DFT results

crystal; case; method; remark; result
anatase polymorph of TiO2 with 1 O-site vacancy and substitution of 2 Ti by Er per 8 formula units; most stable arrangement identified, P1 cell fully relaxed at 0 GPa, ideal anatase axis convention with a ≤ b; LDA; "not checked against measurements; the anatase cell is probably only metastable; the anatase cell is partly reconstructed; an anion lies between two sites, so this means little; includes local shifts around the defects"; "mean polar off-centring of titanium along the a axis 0.050 Å; average polar shift of Ti in the b direction 0.007 Å; mean Ti polar displacement ⟨uc⟩ 0.058 Å; ionic polarization calculated from formal charges 13.7 μC/cm2"
rutile-structured TiO2 with 2 boron substituted for titanium and 1 missing oxygen atom per 16 formula units; space group P1, lowest-energy configuration sampled, fully relaxed at zero pressure, a ≤ b in the parent rutile frame; PBEsol; "not checked against measurements; undoped rutile TiO2 comes out much too soft; includes local shifts around the defects"; "mean polar off-centring of titanium along the a axis 0.021 Å; average polar shift of Ti in the b direction 0.056 Å; mean Ti polar displacement ⟨uc⟩ 0.036 Å"
anatase polymorph of TiO2 doped substitutionally with 2 Ga (for Ti) and interstitially with 2 H per 8 formula units; most stable arrangement identified, P21 cell fully relaxed at 0 GPa, ideal anatase axis convention with a ≤ b; LDA; "not checked against measurements; includes local shifts around the defects"; "mean polar off-centring of titanium along the a axis 0.017 Å; average polar shift of Ti in the b direction 0.017 Å; mean Ti polar displacement ⟨uc⟩ 0.000 Å; ionic polarization calculated from formal charges 3.2 μC/cm2"
CaTiO3 perovskite containing 1 titanium vacancy and 2 oxygen vacancies per 8 formula units; stress-free P1 cell, most stable ordering found, pseudocubic frame with a ≤ b ≤ c; LDA; "not checked against measurements; includes local shifts around the defects"; "mean polar off-centring of titanium along the a axis 0.054 Å; average polar shift of Ti in the b direction 0.039 Å; mean Ti polar displacement ⟨uc⟩ 0.002 Å"